Simulation summary

PBE+D3(BJ) run on trigonal ordered In₀.₂₅Ga₀.₇₅Te₀.₅Se₀.₅ (space group No. 156), ε_biax = -1.6% in the (0001) plane finished: E_strain = 4.312 meV atom⁻¹, ⟨σ∥⟩ (tension positive) = -1.498 GPa
PBE+D4 run on GaAl (space group R-3m), -3% biaxial strain in the (0001) plane, other dimensions held (remark: doubtful: the k-mesh, or the interpolation on it, may be too coarse) finished: E_strain = 16.72 meV atom⁻¹, ⟨σ∥⟩ (tension positive) = -5.433 GPa
rigid-ion Morse (force field) run on hexagonal Gd₂O₃ (space group No. 164), ε_biax = +1% in the (0001) plane finished: E_strain = 1.762 meV atom⁻¹, ⟨σ∥⟩ (tension positive) = 1.861 GPa
PBEsol run on trigonal ordered In₀.₅Ga₀.₅N (space group No. 156), ε_biax = +1.5% in the (0001) plane finished: E_strain = 5.192 meV atom⁻¹, ⟨σ∥⟩ (tension positive) = 4.222 GPa
EAM (force field) run on TaNi2 (space group I4/mmm), +2.25% biaxial strain in the (100) plane, other dimensions held finished: E_strain = 9.935 meV atom⁻¹, ⟨σ∥⟩ (tension positive) = 5.432 GPa
PET-MAD-S 1.6 (machine-learned potential) run on SnGe6Si (space group P3m1), +3% uniaxial strain along [0001] finished: E_strain = 7.973 meV atom⁻¹, uniaxial stress σ (positive in tension) = 3.447 GPa
r2SCAN run on IrNiGeSi (space group Pmc21), +3.6% uniaxial strain along [001], other dimensions held (remark: doubtful) finished: E_strain = 18.17 meV atom⁻¹
MACE-MPA-0 (machine-learned potential) run on hexagonal LiAg₂ (space group No. 189), -3.6% strain applied along the [11̄00] axis finished: E_strain = 4.106 meV atom⁻¹, uniaxial stress σ (positive in tension) = -2.109 GPa
PET-OMat-S (machine-learned potential) run on rhombohedral AgCrS₂ (space group No. 160), +2% strain along the [0001] axis, no transverse cell relaxation finished: E_strain = 3.255 meV atom⁻¹, uniaxial stress σ (positive in tension) = 2.779 GPa
MACE-MPA-0 (machine-learned potential) run on TiVO4 (space group Pmn21), +1% biaxial strain in the (001) plane finished: E_strain = 1.709 meV atom⁻¹, ⟨σ∥⟩ (tension positive) = 2.608 GPa
MACE-MPA-0 (machine-learned potential) run on hexagonal La₂O₂S, sheared by +2.25% between the [112̄0] and [11̄00] axes finished: E_strain = 1.226 meV atom⁻¹, shear stress component = 0.878 GPa
PET-OMAD-S (machine-learned potential) run on Co2PtPdSi2 (space group P-4m2), +4.5% uniaxial strain along [001], other dimensions held finished: E_strain = 25.18 meV atom⁻¹, uniaxial stress σ (positive in tension) = 12.64 GPa
SevenNet-0 (machine-learned potential) run on orthorhombic CoAuSn₈ (space group No. 21), -3% strain applied along the [100] axis finished: E_strain = 2.231 meV atom⁻¹, uniaxial stress σ (positive in tension) = -0.962 GPa
PBEsol+SOC run on KLaSn2O6 (space group P4/mmm), -1% biaxial strain in the (110) plane finished: E_strain = 2.610 meV atom⁻¹, ⟨σ∥⟩ (tension positive) = -3.172 GPa
Stillinger-Weber (force field) run on monoclinic ordered ZnS₀.₁Se₀.₈Te₀.₁ (space group No. 8), (001) biaxial strain, ε∥ = -3%, ε⊥ = 0 finished: E_strain = 22.67 meV atom⁻¹, ⟨σ∥⟩ (tension positive) = -5.759 GPa
PBEsol run on monoclinic PbGeCSi (space group No. 6), ε_biax = +1.5% in the (001) plane finished: E_strain = 2.989 meV atom⁻¹, ⟨σ∥⟩ (tension positive) = 1.440 GPa
PET-OMAD-S (machine-learned potential) run on GeSiO4 (space group P21/c), +0.75% uniaxial strain along [001] finished: E_strain = 0.479 meV atom⁻¹, uniaxial stress σ (positive in tension) = 2.380 GPa
PBEsol run on beta-cristobalite SiO₂ (space group No. 227), +3.6% strain along the [001] axis, no transverse cell relaxation finished: E_strain = 12.12 meV atom⁻¹, uniaxial stress σ (positive in tension) = 6.564 GPa
r2SCAN run on rorisite (CaFCl) (space group P4/nmm), +3.6% biaxial strain in the (100) plane finished: E_strain = 12.04 meV atom⁻¹, ⟨σ∥⟩ (tension positive) = 3.212 GPa
PBE run on orthorhombic TaNb₅N₆ (space group No. 25), +2% strain along the [100] axis, no transverse cell relaxation finished: E_strain = 6.857 meV atom⁻¹, uniaxial stress σ (positive in tension) = 10.49 GPa
PET-OMat-S+D3(BJ) (machine-learned potential) run on rhombohedral Mg₆ZnS₇ (space group No. 166), +2% strain applied along the [0001] axis finished: E_strain = 2.716 meV atom⁻¹, uniaxial stress σ (positive in tension) = 2.629 GPa
MEAM (force field) run on 24R-SiC (space group No. 160), sheared by +1.2% between the [0001] and [11̄00] axes finished: E_strain = 0.530 meV atom⁻¹, shear stress component = 1.359 GPa
PBEsol run on tetragonal ordered Mg₀.₅Cd₀.₅Te (space group No. 115), -1.6% strain applied along the [001] axis finished: E_strain = 0.580 meV atom⁻¹, uniaxial stress σ (positive in tension) = -0.333 GPa
PBEsol run on tetragonal Ge₂SiN₄ (space group No. 122), ε_biax = -1.2% in the (001) plane finished: E_strain = 2.881 meV atom⁻¹, ⟨σ∥⟩ (tension positive) = -3.197 GPa